DFT results

HSE06+BSE run on tetragonal AlB₄N₅ [I-4, No. 82], -3% uniaxial strain along [001] finished: n(589 nm) with excitonic effects = 2.168